As-for-Si substitution at plane 3, site 4 (4-fold coordinated by Si) in a-Ti0.50Si0.50-on-Si contact sample 15 by r2SCAN (our DFT code, on VASP's structure) → segregation energy from the bulk -0.47 eV, shift of the electron barrier -0.480 eV